Simulation summary

orthorhombic Al6NiRu5 in Immm, orthorhombic, (100) slab, no spin / r²SCAN / vacuum work function 4.8 eV
monoclinic B2Ni5 in C2/c, monoclinic, (310) slab, no spin / RPBE / vacuum work function 4.9 eV
tetragonal Ge3Ta5 in I4/mcm, tetragonal, (001) slab / r²SCAN / vacuum work function 3.9 eV
tetragonal AlTc2 in I4/mmm, tetragonal, (105) slab / r²SCAN / vacuum work function 4.4 eV
Sc2CuSb4 in P-4m2, (112) surface / r²SCAN / vacuum work function 4.5 eV
Ba12PtAu6 in R-3, (10-11) surface / r²SCAN / vacuum work function 2.3 eV
Mg2Cu3Si in P63/mmc, (11-20) surface / r²SCAN / vacuum work function 4.2 eV
Zr3Ge in P42/n, (120) surface / r2SCAN+rVV10 / vacuum work function 3.7 eV
trigonal BaLa2Te3 in P-3m1, trigonal, (10-11) slab / r2SCAN+rVV10 / vacuum work function 2.1 eV
γ-AgMgSb, (110) slab / r²SCAN / vacuum work function 4.2 eV
tetragonal Ir3Ni in I4/mmm, tetragonal, (213) slab / r²SCAN / vacuum work function 5.1 eV
rhombohedral C3Th4 in R-3m, rhombohedral, (0001) slab / r2SCAN+D4 / vacuum work function 3.6 eV
gamma′-Fe3NPd, (310) slab / r²SCAN / vacuum work function 4.1 eV
monoclinic Pd2SbSr2 in C2/c, monoclinic, (111) slab / r²SCAN / vacuum work function 2.4 eV
orthorhombic Ir2Pd in Immm, orthorhombic, (110) slab / r²SCAN / vacuum work function 5.4 eV
cubic CrGe in P213, cubic, (210) slab / r²SCAN / vacuum work function 4.5 eV